DFT results

Yb3Ge5/ZnTe(001)
functional: r²SCAN with HSE06 band edges
remark: this method failed a lab check: a barrier's change between two contacts on one III–V crystal; this method failed a lab check: a barrier's change between two nitrides or other such compounds on Si or Ge
electron barrier: 0.905 eV
hole barrier: 1.05 eV

Fm-3m KI(100) on C2/c Y2MoO6(100)
functional: r²SCAN+rVV10
work of separation: 0.583 J/m²
shortest distance across: 2.52 Å
interface dipole: -0.784 eV